Simulation summary

hexagonal Zr2MoB6 in P6/mmm was studied in HSE, where its electronic DOS in a window of about ±0.2 eV centered on the Fermi energy equals 0.309 states/eV per atom. tetragonal Be2CuScTe4 in I-42m was studied in DD-r2SCANH, where its computed min. direct gap equals 2.395 eV. Within r²SCAN, tetragonal NaHgSbSe4 in I-4 (remark: without LO-TO splitting) is found to have a highest optical phonon frequency at Γ of 252 cm-1. Within PET-OMat-S (machine-learned potential), tetragonal LuSi2NbO8 in I-4m2 is found to have a bulk modulus of 199 GPa. Within r²SCAN, TaPd2P2 in P-3m1 (on the lattice of ZrPd2P2) is found to have an average nearest-neighbor distance of 2.424 angstrom and an average nearest-neighbor distance at the 6-coordinate Ta site of 2.674 angstrom. Within r²SCAN, BiGaF6 in R-3 (on the lattice of BiInF6) is found to have a lowest Γ-point phonon frequency excluding acoustic modes (imaginary reported as negative) of 75.34 cm-1, a one-third of the trace of the high-frequency dielectric tensor of 2.376, a static refractive index n(0) averaged over directions of 1.541 and a ne − no of 0.046. Within r²SCAN, orthorhombic SrAg2GaGe in Imm2 is found to have a formation enthalpy of -0.34 eV/atom. orthorhombic HfZnAl2 in Cmmm was studied in rev-vdW-DF2, where its cell volume per atom equals 16.5 Å^3/atom.